Calculated properties

When the Pt1 Zn3(101) surface (Pmmn) is calculated with r2SCAN, the work function is 4.14 eV. We ran r2SCAN on the Al1 Ca2 F1 O4 Sr1(112) surface (I4/mcm) and found that its surface energy is 1.26 J/m². We ran r2SCAN on Ga1 P2 Se4 Zr4 (P2/m) and found that its energy of formation is -1.41 eV per atom. When a neutral In vacancy defect in Ca1 In2 Pt1 (Cmcm) is calculated with r2SCAN, the change of the net moment by a vacancy is 0.00 μB. When Cs1 N8 Sc4 Y1 Zr2 (R-3m) is calculated with r2SCAN, the net moment is 0.00 μB per atom. When AuBeAl (F-43m) is calculated with r2SCAN, the shear modulus is 17.8 GPa and the Young's modulus is 50.8 GPa. When the B1 Ge7 Ir8(012) surface (Pm) (slab: large) is calculated with learned potential, on a structure that it relaxed and DFT didn't, the adsorption energy of H2O by a learned potential, on a structure that it relaxed and DFT didn't is -0.49 eV, the adsorption energy of NH3 by a learned potential, on a structure that it relaxed and DFT didn't is -1.16 eV and the adsorption energy of H2O less that of NH3 by a learned potential, on a structure that it relaxed and DFT didn't is 0.67 eV. When Zn4Ti3Ge3O16 (P1) is calculated with r2SCAN, the density is 5.33 g/cm³ and the cohesive energy is 5.22 eV/atom. When the (10-10) surface of K2Ni2Si2O7 (P-31m) is calculated with r2SCAN+U, the surface energy is 0.67 J/m². When Ni4 Sc1 Si1 (Cmmm) is calculated with r2SCAN, the energy of formation is -0.58 eV per atom. We ran r2SCAN+rVV10 on In2 O4 W1 (P2<sub>1</sub>2<sub>1</sub>2<sub>1</sub>) and found that its shear modulus is 8 GPa and its Young's modulus is 20 GPa. When Cu1 S2 Zn1 (I-42d) is calculated with r2SCAN, the net moment is 0.00 μB per atom.